Simulation summary

an extra Rh atom in amorphous HfO2, charge 0, mean over cells by PBEsol on r2SCAN geometries (remark: not checked against measurements; a learned potential made the glass) → migration barrier over 10 Å from the lowest-energy site 2.20 eV
Sb interstitial in hydrogenated amorphous silicon carbonitride (a-SiCN:H, 39 at.% H), total charge 0, sample mean over the set of cells by HSE06 on r2SCAN geometries (remark: not checked against measurements; the glass is a bond-switching model; charge or spin leaves the guest in some cells) → migration barrier over 10 Å from the lowest-energy site 2.78 eV
interstitial Ru in amorphous Hf2Si2O5N2, total charge +1, sample mean over the set of cells by DD-PBE0 on r2SCAN geometries (remark: not checked against measurements; a learned potential made the glass; an electronic state is unsure; a lower path may be missing) → migration barrier over 10 Å from the lowest-energy site 2.65 eV
an extra Al atom in amorphous GeO2, charge +1, mean over cells by PBEsol on r2SCAN geometries (remark: not checked against measurements; a learned potential made the glass; a lower path may be missing) → migration barrier over 10 Å from the lowest-energy site 3.58 eV
interstitial Al in amorphous TeO2, total charge +3, sample mean over the set of cells by r2SCAN+rVV10 on r2SCAN geometries (remark: not checked against measurements; a learned potential made the glass; a saddle is unconfirmed; a lower path may be missing) → migration barrier over 10 Å from the lowest-energy site 2.99 eV
an extra Cu atom in amorphous HfO2, charge +1, mean over cells by HSE06 on r2SCAN geometries (remark: not checked against measurements; a learned potential made the glass; a lower path may be missing) → migration barrier over 10 Å from the lowest-energy site 2.34 eV
interstitial copper impurity in amorphous hydrogenated silicon-rich nitride (SiN:H, 13% H), total charge 0, sample mean over the set of cells by DD-PBE0 on r2SCAN geometries (remark: not checked against measurements; the glass is a bond-switching model; the guest binds to a flaw of the glass in some cells) → migration barrier over 10 Å from the lowest-energy site 1.23 eV
an extra Mo atom in amorphous HfSiO4, charge 0, mean over cells by HSE06 on r2SCAN geometries (remark: not checked against measurements; a learned potential made the glass; charge or spin leaves the guest in some cells; an electronic state is unsure) → migration barrier over 10 Å from the lowest-energy site 2.12 eV
one Mo interstitial in porous carbon-doped oxide (SiCOH) with a methyl-to-Si ratio of 2/3, total charge 0, sample mean over the set of cells by DFT (r2SCAN) (remark: not checked against measurements; the glass is a bond-switching model; a saddle is unconfirmed) → migration barrier over 10 Å from the lowest-energy site 2.53 eV
interstitial Cs in amorphous SiO2, total charge +1, sample mean over the set of cells by r2SCAN+rVV10 on r2SCAN geometries (remark: the same calculation in r2SCAN missed its lab check; a learned potential made the glass) → migration barrier over 10 Å from the lowest-energy site 1.83 eV
interstitial K in amorphous GeO2, total charge +1, sample mean over the set of cells by DFT (r2SCAN) (remark: not checked against measurements; a learned potential made the glass) → migration barrier over 10 Å from the lowest-energy site 0.59 eV
interstitial Ru in amorphous In2O3, total charge +4, sample mean over the set of cells by PBEsol on r2SCAN geometries (remark: not checked against measurements; a learned potential made the glass; an electronic state is unsure; charge or spin leaves the guest in some cells; a saddle is unconfirmed; a lower path may be missing) → migration barrier over 10 Å from the lowest-energy site 4.68 eV
interstitial Al in amorphous Sc2O3, total charge +3, sample mean over the set of cells by HSE06 on r2SCAN geometries (remark: not checked against measurements; a learned potential made the glass; a lower path may be missing) → migration barrier over 10 Å from the lowest-energy site 3.87 eV
Ge interstitial in hydrogenated amorphous silicon carbonitride (a-SiCN:H, 39 at.% H), total charge 0, sample mean over the set of cells by PBEsol on r2SCAN geometries (remark: not checked against measurements; the glass is a bond-switching model; a lower path may be missing) → migration barrier over 10 Å from the lowest-energy site 2.60 eV
interstitial Li in amorphous Nb2O5, total charge +1, sample mean over the set of cells by PBEsol on r2SCAN geometries (remark: not checked against measurements; a learned potential made the glass) → migration barrier over 10 Å from the lowest-energy site 0.72 eV
copper interstitial in amorphous hydrogenated silicon, 10 at.% hydrogen, total charge 0, sample mean over the set of cells by HSE06 on r2SCAN geometries (remark: not checked against measurements; a learned potential made the glass; charge or spin leaves the guest in some cells; an electronic state is unsure; a saddle is unconfirmed) → migration barrier over 10 Å from the lowest-energy site 1.19 eV
one additional La atom in an sp²-bonded amorphous BN network, total charge +1, sample mean over the set of cells by r2SCAN+rVV10 on r2SCAN geometries (remark: not checked against measurements; the glass is a bond-switching model; charge or spin leaves the guest in some cells; a lower path may be missing) → migration barrier over 10 Å from the lowest-energy site 3.98 eV
interstitial K in amorphous TiO2, total charge +1, sample mean over the set of cells by HSE06 on r2SCAN geometries (remark: not checked against measurements; a learned potential made the glass; a lower path may be missing) → migration barrier over 10 Å from the lowest-energy site 3.37 eV
an extra Co atom in hydrogenated amorphous silicon carbide (SiC:H) with 42% H, charge 0, mean over cells by HSE06 on r2SCAN geometries (remark: not checked against measurements; the glass is a bond-switching model; a lower path may be missing) → migration barrier over 10 Å from the lowest-energy site 2.04 eV
Al interstitial in hydrogenated amorphous silicon carbonitride (a-SiCN:H, 21 at.% H), total charge 0, sample mean over the set of cells by HSE06 on r2SCAN geometries (remark: not checked against measurements; the glass is a bond-switching model; the guest binds to a flaw of the glass in some cells; charge or spin leaves the guest in some cells; a lower path may be missing) → migration barrier over 10 Å from the lowest-energy site 5.60 eV
interstitial Li in amorphous Si2N2O, total charge +1, sample mean over the set of cells by PBEsol on r2SCAN geometries (remark: not checked against measurements; a learned potential made the glass; may be too low, as a lower state was found; the guest binds to a flaw of the glass in some cells) → migration barrier over 10 Å from the lowest-energy site 1.21 eV
interstitial Li in amorphous SnO2, total charge +1, sample mean over the set of cells by r2SCAN+rVV10 on r2SCAN geometries (remark: not checked against measurements; a learned potential made the glass; may be too low, as a lower state was found) → migration barrier over 10 Å from the lowest-energy site 1.83 eV
added Rb atom in organosilicate glass (SiCOH), methyl-to-silicon ratio 2:3, total charge +1, sample mean over the set of cells by DFT (r2SCAN) (remark: not checked against measurements; the glass is a bond-switching model) → migration barrier over 10 Å from the lowest-energy site 0.85 eV
added Ir atom in organosilicate glass (SiCOH), methyl-to-silicon ratio 2:3, total charge +1, sample mean over the set of cells by PBEsol on r2SCAN geometries (remark: not checked against measurements; the glass is a bond-switching model; a saddle is unconfirmed; a lower path may be missing) → migration barrier over 10 Å from the lowest-energy site 3.00 eV